Task: estimate the DFT (LDA) result for a free-standing 2D crystal of CdCl2 in R-3m, #166 (5 layers) (remark: doubtful).
Answer: harmonic average of the effective mass of holes over crystal directions 5.090 m_e

Task: estimate the GLLB-SC result for a free-standing 2D crystal of PtSeTe.
Answer: harmonic average of the effective mass of holes over crystal directions 0.681 m_e